DFT results

- MnFeNi2 intermetallic (P4/mmm, no. 123), Ni-site Zn, substituted fraction x = 1/16: GGA-PBEsol density of states within about 0.4 eV of the Fermi level 0.996 states/eV per atom, net spin moment of the cell 0.000 μB, largest spin moment on one atom 2.807 μB
- Ta2NbV3N6 (P-6), neutral V vacancy (3-fold site), 36-atom cell: r2SCAN+D3(BJ)-ATM density of states within about 0.4 eV of the Fermi level 0.269 states/eV per atom
- Y8Ge3SbTe4 (R-3m, no. 166), neutral N at an interstitial site, 32 atoms per supercell: TASK density of states within about 0.4 eV of the Fermi level 0.130 states/eV per atom
- Cu3Au-type PtNi3, Ni-site Ir, substituted fraction x = 1/24: OFR2 density of states within about 0.4 eV of the Fermi level 1.388 states/eV per atom, spin polarisation near the Fermi level -50.97 %, net spin moment of the cell 19.87 μB, largest spin moment on one atom 0.819 μB
- YPt5As (yttrium platinum arsenide) (P4/mmm, no. 123), As-site P, substituted fraction x = 1/4: HSE density of states within about 0.4 eV of the Fermi level 0.183 states/eV per atom
- MoAl4 intermetallic (Cm, no. 8), Al-site Pt (site 4 of 7), substituted fraction x = 1/24: optB88-vdW density of states within about 0.4 eV of the Fermi level 0.411 states/eV per atom
- W3MoC2 (tungsten molybdenum carbide) (P2/m, no. 10), neutral vacancy on the C sublattice (site 2 of 4), 36 atoms per supercell: SOGGA density of states within about 0.4 eV of the Fermi level 0.501 states/eV per atom
- tetragonal CsO2, Cs-site Ba, substituted fraction x = 1/8: GGA-PBEsol density of states within about 0.4 eV of the Fermi level 1.294 states/eV per atom
- α-NbPt3: optB88-vdW density of states within about 0.4 eV of the Fermi level 0.601 states/eV per atom
- Ba2UCoS6 (barium uranium cobalt sulfide) (Fm-3m, no. 225), neutral vacancy on the U sublattice, 40 atoms per supercell: AM05 density of states within about 0.4 eV of the Fermi level 0.734 states/eV per atom, net spin moment of the cell 0.010 μB, largest spin moment on one atom 0.001 μB
- Hf3Co2Ga4 intermetallic (P-6, no. 174), Ga-site Sn (9-fold site), doped with 12.5% tin: HSE density of states within about 0.4 eV of the Fermi level 0.293 states/eV per atom
- TiIr3 intermetallic (P6_3/mmc, no. 194), Ti-site vanadium, substituted fraction x = 1/6: r2SCAN+SOC density of states within about 0.4 eV of the Fermi level 0.782 states/eV per atom
- SrCuGe (strontium copper germanide) (P6_3/mmc, no. 194), neutral vacancy on the Ge sublattice, 24 atoms per supercell: r2SCAN+SOC density of states within about 0.4 eV of the Fermi level 0.514 states/eV per atom
- FePd6Al (P4/mmm), neutral Fe vacancy, 32-atom cell: r2SCAN+rVV10 density of states within about 0.4 eV of the Fermi level 0.765 states/eV per atom, spin polarisation near the Fermi level -15.69 %, net spin moment of the cell 14.69 μB, largest spin moment on one atom 3.607 μB
- Sc8P3S4O (R-3m), Te substituting for S (site 1 of 2), 1 in 8: HSE (remark: doubtful: this method may have relaxed the cell to another structure than the given one) density of states within about 0.4 eV of the Fermi level 0.327 states/eV per atom
- TaNb4 intermetallic (I4/m, no. 87), Ta-site Mo, substituted fraction x = 1/5: r2SCAN+SOC density of states within about 0.4 eV of the Fermi level 1.317 states/eV per atom
- MgLa2FeO6 (magnesium lanthanum iron oxide) (R-3, no. 148), neutral vacancy on the Fe sublattice, 40 atoms per supercell: r²SCAN (remark: doubtful) density of states within about 0.4 eV of the Fermi level 0.276 states/eV per atom, spin polarisation near the Fermi level 28.52 %, net spin moment of the cell 8.001 μB, largest spin moment on one atom 2.478 μB
- ScNbPd6 intermetallic (P4/mmm, no. 123), neutral vacancy on the Nb sublattice, 32 atoms per supercell: r²SCAN density of states within about 0.4 eV of the Fermi level 0.494 states/eV per atom
- Pd8Cu3 intermetallic (C2/m, no. 12): vdW-DF-cx density of states within about 0.4 eV of the Fermi level 1.239 states/eV per atom
- Mg2InGa (P4/mmm), neutral In-on-Mg antisite, 32-atom cell: r²SCAN density of states within about 0.4 eV of the Fermi level 0.346 states/eV per atom
- ScCu4ZnAl2 intermetallic (P4/mmm, no. 123): HSE density of states within about 0.4 eV of the Fermi level 0.293 states/eV per atom
- SnSi7C2 (Cm), neutral C vacancy (next to 2 Si), 30-atom cell: GFN1-xTB (tight binding) density of states within about 0.4 eV of the Fermi level 0.246 states/eV per atom
- In5GaN4As2 (P1, no. 1), As-site Sn (next to 1 Ga and 3 In), substituted fraction x = 1/4: r2SCAN+rVV10 density of states within about 0.4 eV of the Fermi level 0.072 states/eV per atom
- NbMoS2Se2 (Imm2), neutral Se vacancy (next to 3 Mo), 24-atom cell: DFT-LDA density of states within about 0.4 eV of the Fermi level 0.516 states/eV per atom